1. In5GaP4Sb2 [Pm]: hybrid DFT (HSE06) (remark: doubtful: it includes the strain energy of another functional's geometry) energy of formation -0.3 eV/atom
2. IrAg₂Ni [I4/mmm]: PBEsol+DMFT largest lasting moment of a d shell in the paramagnet 0.507 μB, largest instantaneous moment of a d shell 1.055 μB, mass enhancement of the quasiparticles 1.721
3. Ru₃Pt₂Ag [Cm]: GAM (remark: doubtful: it includes the strain energy of another functional's geometry) energy of formation 0.2 eV/atom
4. Ga₄AlAs₅ [I4̄], +1% biaxial strain parallel to (001): MACE-MPA-0 (machine-learned potential) energy relative to the unstrained cell 1.258 meV/atom, mean in-plane stress, positive in tension 0.847 GPa
5. Sr2ZnPAs [Cmc21], at 4 GPa: DFT (PBEsol) computed band gap 0.5 eV
6. W₈Re [I4/mmm], cell parameters taken from Nb₈Re: hybrid DFT (HSE06) density of states within about 0.2 eV of the Fermi level 0.461 states/eV per atom
7. Sc₆AlN₇ [I4/mmm], at p = 4.5 GPa: hybrid DFT (HSE06) computed smallest direct gap 0.954 eV
8. CsInBiH [P3m1], +2% biaxial strain in the (0001) plane: MS-PBEl energy relative to the unstrained cell 3.896 meV/atom, mean in-plane stress, positive in tension 0.959 GPa
9. Ag₂Co₂PtAl₅ [C2/m]: DFT (LDA) (remark: doubtful: it includes the strain energy of another functional's geometry) energy of formation -0.4 eV/atom
10. SrLi₄Ge₃ [P4/mmm]: MS-PBEl volume 21 Å³/atom
11. Ba₂Sr₂SiGeS₈ [Pm]: hybrid DFT (HSE06) computed smallest direct gap 3.872 eV
12. VRhCoIr [Pmmm], +1.6% biaxial strain in the (001) plane, other dimensions held: DFT (r2SCAN) mean distance to the nearest neighbour 2.627 Å, shortest distance from Co to its first shell of neighbours 2.627 Å, longest distance from Co to its first shell of neighbours 2.676 Å
13. SrCoPdO₆ [P3̄1m], [0001] axis strained uniaxially by -1%: DFT (PBEsol) volume 13 Å³/atom
14. Ti3VC3N [R3m]: r2SCAN+D3(BJ) density of states within about 0.2 eV of the Fermi level 0.318 states/eV per atom
15. Rb₂NaCoH₆ [P3̄m1]: DFT (PBEsol) onset of strong absorption (10 per μm) 3.802 eV, reflectance at 589 nm 11.01 %, refractive index at 589 nm 1.991, extinction coefficient at 589 nm 0.052, refractive index at 193 nm 1.328, extinction coefficient at 193 nm 0.632
16. SrPb5Se6 [C2/m]: hybrid DFT (HSE06) density 7.451 g/cm³, mean distance to the nearest neighbour 3.090 Å, lattice constant a 7.580 Å, lattice constant b 13.14 Å, lattice constant c 7.583 Å, β of the conventional cell 109.5 °
17. Mn₂STe [I4̄2d]: MACE-MPA-0 (machine-learned potential) (remark: not the ground state) elastic constant C44 19.73 GPa, Poisson's ratio (Hill average) 0.325, longitudinal speed of sound in a polycrystal 3.766 km/s, transverse speed of sound in a polycrystal 1.916 km/s, elastic Debye temperature 212.2 K
18. Hg₄ZnSe₄Te [Imm2]: Stillinger-Weber (force field) (remark: without LO-TO splitting) top optical phonon 298 cm-1
19. HfTiTe4 [Imma]: HSE06+D3(BJ) (remark: doubtful: it includes the strain energy of another functional's geometry) energy of formation -0.8 eV/atom
20. ZnHg₄SeTe₄ [Imm2]: Stillinger-Weber (force field) bulk modulus 46 GPa
21. Sr2Cd3ZnGa4 [P-4m2]: hybrid DFT (HSE06) volume 23 Å³/atom
22. Fe₂PdPtTe₈ [C2/m], +2% biaxial strain parallel to (001): DFT (PBEsol) density of states within about 0.4 eV of the Fermi level 0.736 states/eV per atom, spin polarisation near the Fermi level -40.16 %, largest spin moment on one atom 1.043 μB, energy relative to the unstrained cell 4.668 meV/atom, mean in-plane stress, positive in tension 1.635 GPa
23. Hf₃TiBi₂As₂ [P3̄m1], P3̄m1 ordering, 50% unlike pairs: hybrid DFT (HSE06) computed band gap 0.0 eV
24. SnBi₂ZrO₆ [R3]: DFT (LDA) computed band gap 1.7 eV